First-principles data

compound	case	theory	result
the gas-phase ligand exchange MoO2I2 + BCl3 → MoO2ClI + BCl2I	-	ωB97X-D3(BJ)	new Mo–Cl bond length in the first product 2.24 Å; Mayer bond order (MBO) of the newly formed Mo–Cl bond in the first product 1.00; Hirshfeld partial charge on the Mo atom of the first product 0.82 e; length of the new boron–iodine bond in the second reaction product 2.11 Å; Mayer bond order of the new B-I bond in the second product 1.32; Hirshfeld charge on B in the second product 0.11 e
first-order saddle point on the gas-phase ligand-exchange pathway from MoO(CH3)3Cl + Al(CH3)3 to MoO(CH3)4 + Al(CH3)2Cl	singlet path	ωB97X-D3(BJ)	length of the Mo-Cl bond being cleaved 2.40 Å; Mayer bond order of the breaking Mo–Cl bond 0.75; length of the Al-C bond being cleaved 1.99 Å; Mayer bond order of the breaking Al–C bond 0.94; incipient Mo–C bond distance 3.05 Å; MBO of the forming Mo–C bond 0.15